Simulation summary

Sn6SiO8 (F-43m), neutral Si vacancy, Si-rich | r2SCAN (remark: Another defect let the crystal relax to a form that is 7 meV per atom lower, so the crystal is unstable at 0 K, and these numbers are for the undistorted form) | unrelaxed defect formation energy: 14.55 eV | ΔM$_{net}$: 4 Bohr magnetons
C$_{22}$H$_{18}$CuN$_{10}$O$_{14}$S$_{4}$ (P$\bar{1}$), (001) slab, outermost layer O (out of OH), subsurface H, N, O (out of ON), O, a half-occupied layer of C, C, N (out of NH), a half-occupied layer of C, O, CO, ONH, CO (out of COH) and C, from the bulk band edges | HSE06 | CBM depth below vacuum: 4.81 eV
Li$_{7}$NbO$_{6}$ (R3), lithium–niobium anti-site defect pair, charge: 0 | r2SCAN | energy cost of swapping two nearby atoms: 2.16 eV
Tb2Ni2In (Cmmm), (010) surface, ending in half a plane of In over Tb | r2SCAN | work function: 4.29 eV
OPYZn (R$\bar{3}$m), N-on-O substitution | DD-RSH-CAM | (0/−1) defect level above the top of the valence band: 0.02 eV | (0/−1) defect level below the bottom of the conduction band: 2.26 eV
CN$_{3}$Ti$_{4}$ (Pm$\bar{3}$m), carbon–nitrogen anti-site defect pair, charge: 0 | r2SCAN | energy cost of swapping two nearby atoms: -0.01 eV
Hf3Ge2 (P4/mbm), dilute S solute | r2SCAN (remark: it replaces Ge; with a chemical potential of -1.13 eV for the replaced atom) | solution enthalpy referenced to the pure solute element: -1.97 eV
Sn2TeSe (R3m), (0001) surface, ending in Te over Sn | r2SCAN+rVV10 | work function: 5.00 eV
BaBe$_{2}$O$_{7}$Si$_{2}$ (Pmn2$_{1}$), Al-on-Be substitution | r2SCAN with HSE06 band edges | ZPL position for hole capture by a center of charge -1: 5.84 eV | relaxation energy for hole capture in charge state -1: 3.19 eV | average vibrational quantum for hole capture by a center of charge -1: 56 meV | HR factor S, lower limit (h⁺ capture, charge state -1): 57.2 | classical nonradiative hole-trapping barrier (defect charge -1 before capture): 0.55 eV | emission peak energy for radiative hole capture in charge state -1: 2.65 eV
GeMg$_{2}$N$_{4}$Sn (Pmn2$_{1}$), (010) slab, outermost layer Mg$_{2}$N$_{2}$, subsurface SnGeN | r2SCAN | surface energy per unit area: 1.36 J m⁻²
MnTiO4 (P21/c), (10-1) surface, ending in 2 O over MnTi, from the bulk band edges | HSE06 | E$_{vac}$ − E$_{VBM}$: 8.59 eV
NiPt (I4$_{1}$/amd), (112) slab, outermost layer NiPt, subsurface NiPt | r2SCAN | surface energy per unit area: 1.74 J m⁻²